Computed values

TlRh<sub>2</sub>Mg [Fm-3m] was studied in phonons alone in r2SCAN, at 300 K, where its mean free path of electrons at 300 K in r2SCAN equals 26.9 nm. IrCoB<sub>2</sub> [Pmc2<sub>1</sub>] was studied in r2SCAN (remark: the magnetic order is undecided), where its magnetic moment equals 0.00 μB per atom. BiPbAsTe [Pmm2] was studied in vdW-DF3-opt2, where its volume equals 31.7 Å³ per atom. Within r2SCAN, MgZnSi2O6 [Pbcn] is found to have an electron effective mass of 0.49 electron masses.